Computed values

r²SCAN+rVV10 run on (H3O)Cd(HCl)Cl2F [C2/m] finished: mass density = 2.80 g/cc, energy relative to the most stable decomposition products = 30 meV/atom, cohesive energy = 3.05 eV per atom
RPA, on RPBE's structures run on tetragonal HfTi3Ir4(101) slab [I4/mmm, no. 139], sites: 2 finished: CO adsorption energy (RPA) = -1.26 eV
HSE run on cubic Mg3B2N4 [I213, no. 199] finished: net spin moment = 0.00 μB/atom
r²SCAN run on orthorhombic TiIr [Cmcm, no. 63] finished: bulk modulus B_0 = 228 GPa
r²SCAN run on rhombohedral Na2MgB4 [R-3m, no. 166] finished: net spin moment = 0.00 μB/atom
GGA-PBEsol run on tetragonal Hf2TiOs2Pd2 [I4/mmm, no. 139] finished: formation energy = -0.67 eV per atom
r²SCAN run on orthorhombic Ni2Ge (dinickel germanide) [Pnma, no. 62], (013) surface, treated as non-magnetic finished: surface energy γ = 1.50 J/m²
r²SCAN+rVV10 run on monoclinic Y2C2Sb(100) slab [C2/m, no. 12] finished: WF = 3.71 eV
r²SCAN, against HSE06's band edges run on KSr2Y2Ge2O8(AsO4) [I41/acd], Ga on Ge's site finished: acceptor transition level relative to the valence band maximum = 1.86 eV, deepest defect level measured from the nearest band edge = 1.86 eV
r²SCAN+rVV10 run on Rb8Ce2GdTaS12 [C2], (110) surface finished: surface energy γ = 0.47 J/m²
HSE06+D3 run on DyGeSe3 [R-3] (remark: 4f levels left out) finished: calculated minimum direct energy gap = 1.91 eV, calculated band-gap energy (incl. SOC) = 1.78 eV
r²SCAN run on rhombohedral Ac2AsSe [R-3m, no. 166] finished: bulk modulus B_0 = 65 GPa